Calculated properties

compound  symmetry  theory  result
TiCrAs2  P-3m1  DFT (r2SCAN)  bulk modulus B0 107 GPa
Cs3AlSb2  #72  r²SCAN+rVV10  heat of formation -0.6 eV/atom
Mo2Ga4Al3  #12  DFT (r2SCAN)  ε2^inter(0.5 eV) 16; ε2^inter(0.75 eV) 13; ε2^inter(1 eV) 23; ε2^inter(1.25 eV) 21; ε2^inter(1.5 eV) 16; ε2^inter(2 eV) 16
Ti3VSn2N2  #156  DFT (r2SCAN)  total magnetic moment per atom 0.0 Bohr magnetons per atom
Ta5W  Cmmm  DFT (r2SCAN)  ε1 at 633 nm -1.2; dielectric loss factor ε″ at 633 nm wavelength 11
GaAlO3  R32  DFT (r2SCAN)  hole effective mass mh* in the (001) plane 2.6 m_0; mh* along c 2.9 m_0
La2Ir4GaAs3  #115  DFT (r2SCAN)  ε1 at 633 nm 3.3; dielectric loss factor ε″ at 633 nm wavelength 15
Hf5Ru4Ag  #123  DFT (r2SCAN)  free-carrier plasma energy without interband screening 3.71 eV; lowest unscreened intraband plasma energy over electric-field directions 2.54 eV; first (lowest) plasmon energy 12.75 eV; solar absorptivity of the opaque material 46 %; T_lum (film thickness 10 nm) 25 %; hyperbolic spectral bandwidth Δ(ħω) 0.00 eV
Ni3CoS4  #215  DFT (r2SCAN)  Fermi-level density of states 0.62 per eV per atom
K3As2Te4  #15  r²SCAN+rVV10  average K Bader charge 0.81 e; average As Bader charge 0.01 e; average Te Bader charge -0.61 e
Sc2ZnC  #194  DFT (r2SCAN)  color coordinate L* 72; a* (CIELAB colour) -3; color parameter b* -2; CIELAB chroma 4
AgP2O6  Cmcm  DFT (r2SCAN)  average Ag Bader charge 1.20 e; average P Bader charge 3.88 e; average O Bader charge -1.49 e